First-principles data

alpha-cristobalite-like carbon dioxide [P4_12_12] was studied in PBE+D3 (remark: doubtful: it includes the strain energy of another functional's geometry), where its ΔE (vs. C2 phase) equals 5.00 meV per atom.
Within WC, alpha-quartz SiO2 [P3221] is found to have a ΔE (vs. C2 phase) of -59.66 meV per atom.
Within GFN1-xTB (tight binding), 4H-silicon carbide (started as P63mc) is found to have a ΔE (vs. C2 phase) of -505.1 meV per atom.
Within DFT-r2SCAN, trigonal BAlN2 [P3m1] (remark: doubtful: it includes the strain energy of another functional's geometry) is found to have a ΔE (vs. C2 phase) of 139.4 meV per atom.
Within rigid-ion Morse (force field), rhombohedral ZnMgO2 [R-3m] is found to have a ΔE (vs. C2 phase) of -116.9 meV per atom.
cubic TiHf [Pm-3m] was studied in revPBE (remark: doubtful: it includes the strain energy of another functional's geometry), where its ΔE (vs. C2 phase) equals 123.8 meV per atom.